Calculated properties

crystal & system & theory & remark & result \\
\hline
gaseous MoBr(CO)2 & name: bromodicarbonylmolybdenum & ωB97M-V//ωB97X-D3(BJ) & a ground state's spin is unsure & change in the cation's energy on relaxing from the neutral's geometry -0.66 eV; change in the anion's energy on relaxing from the neutral's geometry -0.35 eV \\
gaseous WCp(NO) & name: (cyclopentadienyl)(nitrosyl)tungsten & ωB97M-V//ωB97X-D3(BJ) & a ground state's spin is unsure; spin-contaminated & change in the cation's energy on relaxing from the neutral's geometry -0.18 eV; change in the anion's energy on relaxing from the neutral's geometry -0.15 eV \\
gaseous RhCp & name: (cyclopentadienyl)rhodium & ωB97M-V//ωB97X-D3(BJ) & - & change in the cation's energy on relaxing from the neutral's geometry -0.21 eV; change in the anion's energy on relaxing from the neutral's geometry -0.04 eV \\
gaseous BeH2 & name: beryllium dihydride & ωB97M-V//ωB97X-D3(BJ) & - & change in the cation's energy on relaxing from the neutral's geometry (the cation is in loosely held pieces) -1.42 eV \\